First-principles data

r2SCAN predicts that a Ga atom (neighbours O at 1.83, 1.84, 1.86 and 1.88 Å; nearest metal Zn at 2.99 Å; 3.95 Å from the defect) at an O vacancy (charge +1; the missing O was bonded to 2 Ga and 1 Zn; nearest metals Ga at 1.6 Å, Zn at 1.7 Å, Ga at 2.1 Å, Zn at 3.6 Å and Zn at 3.6 Å) in amorphous InGaZnO4 (cooled at 3 K/ps) (remark: not checked against measurements; a learned potential made the glass; this method's Ga and In couplings were 30 to 70% too small in two measured radicals; the isotropic part lacks core polarization; this form is never the stable one in HSE06) has an A_iso(⁶⁹Ga) of 39.0 MHz, a ⁶⁹Ga principal hyperfine coupling (smallest in magnitude) of 36.3 MHz, a ⁶⁹Ga hyperfine coupling Ayy (intermediate-magnitude principal value) of 36.7 MHz and a principal ⁶⁹Ga hyperfine coupling constant of largest magnitude of 44.1 MHz. r²SCAN+rVV10 gives a 5-atom W cluster on bare GaN(10-10) (lowest form found, unreacted with the surface) (remark: this method missed its lab check; a larger cell may hold a lower, longer shape; rests on an intact structure that is metastable against reacting with the surface; the program warned about an electronic state) an energy released per atom when isolated adatoms aggregate into the cluster (positive if exothermic) of 1.45 eV, a dissociation energy for loss of one atom as an isolated adatom of 2.07 eV, an energy per metal atom referenced to the bulk phase of the metal of 2.70 eV, an Eb = (E_slab + n E_atom − E_cluster/slab)/n of 5.65 eV and a splitting energy into 3-atom + 2-atom adsorbed clusters of 2.73 eV.